{"compound": "otherwise bare Ge(001)-(2×1)", "system": "reaction SnH3* → SnH2* + H* (decomposition of an adsorbed fragment; the group's H moves to a surface Ge atom that is bonded to its site, and its Sn atom bonds to a surface Ge atom that is bonded to its site) at neighbouring atoms of two dimers in one row (Ge-SnH3 and Ge-H), 2.56 nm² cell", "method": "rev-vdW-DF2//r2SCAN+rVV10", "remark": "not checked against measurements; a state with two lone dangling bonds may have a lower, spin-polarized form", "reaction energy [eV]": 0.08}
{"compound": "C", "space_group": "Fd-3m", "system": "W on C's site, net spin 1 μB at charge +1 and 2 μB at charge 0", "method": "HISS", "mass-weighted displacement ΔQ between charge states +1 and 0 [amu^½ Å]": 0.33, "maximum atomic displacement between charge states +1 and 0 [angstrom]": 0.02}
{"compound": "SiH3Cl on δ-Ni2Si(100) in the b < a < c setting, Ni-terminated, precovered with CH2CHCH2 (2.9 nm⁻²)", "system": "1.05 nm² cell", "method": "RPBE//rev-vdW-DF2", "remark": "the same calculation in rev-vdW-DF2 missed its lab check on clean surfaces; the layer rearranges into a higher form than its reference, and a lower one may exist; it may split as it lands", "E_ads − E_ads(clean surface), positive if weaker [eV]": 0.93}
{"compound": "amorphous In-Ga-O with In:Ga = 1:1", "system": "O atom (bonded to 3 In and 1 Ga; 2.89 Å from the defect) at interstitial H (charge -1; as a hydroxyl; nearest metals In at 2.4 Å, Ga at 2.4 Å, Ga at 2.5 Å, Ga at 2.8 Å and Ga at 3.1 Å)", "method": "DFT-r2SCAN", "remark": "not checked against measurements; a learned potential made the glass; it may ionize in a larger cell; metals trap two of the electrons, and in HSE06 such forms are almost never as stable as charge +1; without the cell's charged background, about 0.2 eV higher per unit of positive charge; with the core hole its sign may differ", "initial-state O 1s core-level binding energy shift relative to the O average in the defect-free film [eV]": 0.09, "change in the atom's initial-state O 1s binding energy on introducing the defect [eV]": 0.33}
{"compound": "a single Co adatom on Cu(111) with Ge in a quarter of its top layer", "method": "DFT-PBEsol", "remark": "not checked against measurements; the added element's arrangement is assumed", "surface migration energy by the hopping mechanism, easiest direction [eV]": 0.184, "E_a for exchange with a surface atom [eV]": 0.479}
{"compound": "AlN", "system": "pair made of substitutional boron on the aluminum site and substitutional silicon on the aluminum site, charge +1, C1 symmetry", "method": "HSE06 at r2SCAN's lattice", "average distance between the defect B atom and 3 neighboring N atoms [angstrom]": 1.550, "average distance between the defect Si atom and 2 neighboring N atoms [angstrom]": 1.751}
{"compound": "the reaction Si2H6* → SiH3SiH2* + H* on Si-terminated NbSi2(10-12) precovered with 7.8 CH3O per nm²", "system": "1.53 nm² cell", "method": "harmonic transition-state theory on r2SCAN+rVV10//rev-vdW-DF2", "remark": "the same calculation in rev-vdW-DF2 missed its lab check on clean surfaces' barriers; the surface itself rearranges; an adsorbed state may be short-lived; it may split as it lands; the barrier may be far too high, as the top wasn't joined to the reactant; no saddle, as the path falls straight to the products", "lg(k_fwd/s⁻¹) at 200 °C": -2.1, "lg(k_fwd/s⁻¹) at 300 °C": -0.1, "lg(k_fwd/s⁻¹) at 400 °C": 1.3}
{"compound": "single O vacancy near where Al2O3 meets the In-terminated (001) face of InP", "system": "0.1 Å into the amorphous Al2O3 from interface 1, the upper cation-terminated (001) face of InP against Al2O3, at a site bonded to 1 Al + 2 In, Fermi level at the VBM of InP, against O2 molecules", "method": "DFT-HSE06", "remark": "one site in one model; includes a wider rearrangement of the stack; not checked against measurements", "formation energy, charge state 0 [eV]": 4.31, "formation energy, charge state -2 [eV]": 8.26}
{"compound": "clean rutile GeO2 (110) surface", "system": "ordered monolayer of the sulfonic acid C18H38O3S (R-SO3H → RSO3* + H*, R = octadecyl, H* on a surface anion), 3.74 molecules per nm², 2 per cell", "method": "optB88-vdW on rev-vdW-DF2 geometries", "remark": "this kind of calculation missed its lab check; sensitive to the slab's thickness; such changes were mostly too negative", "ΔWF upon coating (vacuum-level offset, band bending not included) [eV]": -1.23}
{"compound": "bare (0001) surface of θ-TaN ending in an Ta layer", "system": "ordered monolayer of the phosphonic acid C6H7O3P (R-PO(OH)2 → RPO3H* + ½ H2, R = phenyl), 3.84 molecules per nm², 2 per cell", "method": "r2SCAN+rVV10 on rev-vdW-DF2 geometries", "remark": "not checked against measurements; the uncoated surface has a lower, rebuilt form; not every molecule is bonded to the surface; a ring has leant over, and binds through its carbons; a proton has passed between the heads, so the equation gives their average form", "reaction energy per molecule relative to the uncoated surface and gas-phase molecules (negative = favorable) [eV]": -3.98}
{"compound": "CHCHCHCHCH/NiAl(100) (Al-terminated)", "method": "RPBE//rev-vdW-DF2", "remark": "the same calculation in rev-vdW-DF2 missed its lab check", "energy of formation from CH4(g) and H2(g) [eV]": 5.43}
{"compound": "bare Si0.5Ge0.5(100) in the p(2×2) buckled-dimer reconstruction", "system": "N atom (in C2H6N; bonded to 2 C, and to Si of the surface) of reacted HfCp(NMe2)3 (split into C9H17HfN2 (on Ge) and C2H6N (on Si)), coverage 0.82 per nm²", "method": "r2SCAN+rVV10", "remark": "one random arrangement of the alloy; other products may be lower", "bond length d(N-C) [angstrom]": 1.45, "nitrogen–silicon bond distance to the surface [angstrom]": 1.73, "vertical offset Δz from the highest non-H atom of the pre-adsorption surface [angstrom]": 1.1}
{"compound": "reaction Ti(N(CH3)2)2Cl2* → Ti(N(CH3)2)2Cl* + Cl* on Al-terminated Al3Ti(110) precovered with 7.1 CH3 per nm²", "system": "1.4 nm² cell", "method": "optB88-vdW//rev-vdW-DF2", "remark": "the same calculation in rev-vdW-DF2 missed its lab check on clean surfaces' barriers; the layer has a lower arrangement that the search missed; the layer rearranges into a higher form than its reference, and a lower one may exist; the search may have missed a lower arrangement of the layer; the layer is metastable; any barrier to entering the layer is left out; only an estimate, as no saddle converged", "apparent activation energy relative to the gas-phase reactant [eV]": 0.10}
{"compound": "OH-terminated 4H-SiC(0001) (one OH per surface Si atom)", "system": "band of the O-H stretch of hydrogen-bonded OH bonded to Si (7 modes per cell) at the reacting site before the step O-H* + Hf(NMe2)4 → O-Hf(NMe2)3* + HNMe2, 1.0 nm² cell", "method": "DFT-PBEsol", "remark": "not checked against measurements; an idealized termination; rough, from few k-points", "infrared band strength per cell, summed over the two in-plane axes [km/mol]": 3100}
{"compound": "hafnon (HfSiO4)", "system": "pair made of substitutional lanthanum on the hafnium site and substitutional lanthanum on the hafnium site, charge 0, spin 1, about C1 symmetry, nucleus: Hf with 8 O at 2.03 to 2.30 Å, 2.09 Å from the atom with the most spin", "method": "DD-PBE0 on HSE06 geometries", "remark": "the defect's images may have set the spin's place; the isotropic part lacks core polarization", "isotropic hyperfine coupling constant of ¹⁷⁷Hf [MHz]": -9.12, "¹⁷⁷Hf dipolar HFC A_dip (A∥ = A_iso + 2A_dip) [MHz]": -0.30}
{"compound": "amorphous Ga-Zn-O with Ga:Zn = 5:1", "system": "Ga atom (with a share of the trapped electrons; neighbours O at 1.85, 1.88 and 1.90 Å; nearest metal Ga at 2.45 Å; 1.61 Å from the defect) at an O vacancy (charge 0; the missing O was bonded to 2 Ga and 1 Zn; nearest metals Ga at 1.6 Å, Ga at 1.6 Å, Zn at 2.3 Å, Ga at 2.9 Å and Ga at 3.2 Å)", "method": "LAK ΔSCF on r2SCAN geometries", "remark": "not checked against measurements; a learned potential made the glass", "Ga 2p core-level binding energy shift relative to the Ga average in the defect-free film [eV]": -0.60}
{"compound": "antipolar Pbca HfO2 (001) slab in vacuum (6 cation layers)", "system": "indexed on a 10.0 × 5.2 × 5.0 Å cell, with 2 × (O replaced by 2 F) on each face per 52 Å² cell", "method": "one-shot HSE06 on r2SCAN+rVV10 orbitals and geometries", "remark": "not checked against measurements; the bare film is only metastable", "energy of the exchange reaction between the bare film and HF, evolving H2O, per O replaced by 2 F (negative if exothermic) [eV]": -2.557, "Δ(E_vac − E_VBM) relative to the bare film (bulk VBM, mean of the two faces) [eV]": 1.27}
{"compound": "reactant adduct of the vapor-phase abstraction step RhH(CO)4 + Cl → Rh(CO)4 + HCl", "system": "doublet", "method": "ωB97M-V//ωB97X-D3(BJ)", "remark": "not checked against measurements", "ΔH(298 K) relative to separated reactants [kJ/mol]": -114.5}
{"compound": "Re grain-boundary diffusion in fcc Ir along the Σ5 (310)[001] symmetric tilt boundary", "method": "DFT-PBEsol", "remark": "the same calculation in r2SCAN missed its lab check", "relative energy of substitutional Re, referenced to the most stable Re state there [eV]": 0.00, "energy of substitutional Re paired with an Ir-site vacancy, relative to the lowest-energy Re state there [eV]": 1.69, "ΔE of the Re interstitial or interstitialcy vs. the most stable Re configuration there [eV]": 1.93}
{"compound": "beta-Ga2O3", "space_group": "C2/m, No. 12", "system": "substitutional palladium on the gallium site, octahedral Ga site, charge +1", "method": "DFT-PBEsol", "on-site IFC of Pd (softest axis) [eV/Å²]": 34.5, "intermediate principal value of the onsite force-constant tensor Φ_ii of the palladium atom [eV/Å²]": 41.0, "largest eigenvalue of the on-site force-constant matrix of Pd [eV/Å²]": 42.8}
{"compound": "amorphous mixed oxide of indium, gallium and zinc in the atomic proportions 1:2:1", "system": "Ga atom (bonded to 4 O; 3.60 Å from the defect) at an O vacancy holding one H (charge +1; as H on metal; the missing O was bonded to 1 In and 2 Ga; nearest metals Ga at 1.6 Å, Ga at 2.8 Å, In at 2.8 Å, In at 2.9 Å and Zn at 3.2 Å)", "method": "DFT-r2SCAN", "remark": "such values missed their lab check; a learned potential made the glass", "⁷¹Ga C_Q [MHz]": 31.8, "EFG tensor asymmetry": 0.56}
{"compound": "substitutional N on an O site near the amorphous HfO2/amorphous In2O3 interface", "system": "5.5 Å into the amorphous In2O3 from interface 1", "method": "TASK", "remark": "one site in one model; one charge is only metastable; the glass itself may hold the carrier; includes a wider rearrangement of the stack; a lower state of another sort isn't counted; an unsure charge correction; the same calculation in HSE06 missed its lab check", "(+6/+5) charge transition level above the a-In2O3 VBM [eV]": -0.04}
{"compound": "cubic InAl3P4", "space_group": "P-43m, No. 215", "system": "substitutional lithium on the aluminum site, an ordered alloy", "method": "DFT-HSE06", "zero-phonon line for electron capture in charge state -1 [eV]": 1.58, "reorganization energy for electron capture by the q = -1 defect [eV]": 0.32, "⟨ħω⟩ (e⁻ capture, initial q = -1) [meV]": 37, "Huang–Rhys factor S (lower bound, electron capture, q = -1)": 8.8, "classical energy barrier to non-radiative electron capture by the defect in charge state -1 [eV]": 1.24, "luminescence band maximum for radiative capture of an electron by the defect with charge -1 [eV]": 1.26}
{"compound": "orthorhombic RhSi", "space_group": "Pnma, No. 62", "system": "hafnium diffusing by the vacancy mechanism, on Rh's site, paired with a vacancy of Rh, axes b < a < c, rich limits set by the pure elements or spontaneous vacancies, ignoring other compounds", "method": "RPBE on r2SCAN geometries", "remark": "the same calculation in r2SCAN missed its lab check; may not be converged with the cell's size; an upper bound; diffusion in real samples may be far faster", "Rh-rich activation energy for diffusion via equilibrium vacancies [eV]": 4.97, "Si-rich activation energy for diffusion via equilibrium vacancies [eV]": 3.39}